Sr2Co2CuO5 (Amm2) / DFT (PBEsol) (remark: doubtful) / E_form -1.62 eV per atom
CaIrLa2O6 (R-3, No. 148) / DFT (PBEsol) / E_form -2.59 eV per atom
Ag2F5In (Cmcm, No. 63) / SevenNet-0 (machine-learned potential) / E_form -1.73 eV per atom
Ag3CeSb2 (P-3m1, No. 164) / rMS-RPBEl / E_form -0.39 eV per atom
AlYZn (P63/mmc, No. 194) / PET-OMAD-S (machine-learned potential) / E_form -0.48 eV per atom
AuCuI6Tl2 (I4/mmm, No. 139) / MS2 (remark: doubtful: it includes the strain energy of another functional's geometry) / E_form -0.32 eV per atom
L12 AlCu3 / r2SCAN meta-GGA (remark: doubtful: it includes the strain energy of another functional's geometry) / E_form -0.19 eV per atom [experiment: AlCu3 (phase not stated): formation enthalpy = -16.8 kcal/mol (298 K)]
CdCs2Te2 (Ibam, No. 72) / MS0 (remark: doubtful: it includes the strain energy of another functional's geometry) / E_form -0.99 eV per atom
C4SZr8 (P-4m2, No. 115) / TM (remark: doubtful: it includes the strain energy of another functional's geometry) / E_form -0.82 eV per atom
Sc2Te2ClBr (Cm) / r2SCAN+rVV10+SOC / E_form -1.71 eV per atom
Hg2InLiS4 (Pmn21, No. 31) / MACE-MPA-0+D3(BJ) (machine-learned potential) / E_form -0.62 eV per atom
KHg2PSe4 (I222) / rSCAN (remark: doubtful: it includes the strain energy of another functional's geometry) / E_form -0.43 eV per atom
SSeTl4 (R-3m, No. 166) / HSE06 hybrid DFT (remark: doubtful: it includes the strain energy of another functional's geometry) / E_form -0.36 eV per atom
AlCo2Mo2 (Immm, No. 71) / SevenNet-0 (machine-learned potential) / E_form -0.09 eV per atom
AgCo (P4/mmm) / SevenNet-l3i5 (machine-learned potential) / E_form 0.44 eV per atom
MoO3Zn (R3c, No. 161) / DFT (PBEsol) / E_form -1.64 eV per atom
C4Si3 (C2/m, No. 12) / PET-OMAD-S (machine-learned potential) / E_form 0.13 eV per atom
BiIn4S3 (I4/mmm, No. 139) / DFT-LDA (remark: doubtful: it includes the strain energy of another functional's geometry) / E_form -0.39 eV per atom
Cl6FeMg (R-3, No. 148), ferromagnetic / SOGGA (remark: doubtful: it includes the strain energy of another functional's geometry) / E_form -0.98 eV per atom
CsSScSe (R3m, No. 160) / WC (remark: doubtful: it includes the strain energy of another functional's geometry) / E_form -1.70 eV per atom
Cu2MgY2 (P4/mbm, No. 127) / r2SCAN-L (remark: doubtful: it includes the strain energy of another functional's geometry) / E_form -0.25 eV per atom
FeHf2Mn3 (R-3m, No. 166) / r2SCAN meta-GGA (remark: doubtful: it includes the strain energy of another functional's geometry) / E_form -0.08 eV per atom
MnPd2Ta (I4/mmm, No. 139) / PET-OMat-S (machine-learned potential) (remark: not the ground state) / E_form -0.29 eV per atom
Ge4PdZr (P2/m, No. 10) / DFT-LDA (remark: doubtful: it includes the strain energy of another functional's geometry) / E_form -0.17 eV per atom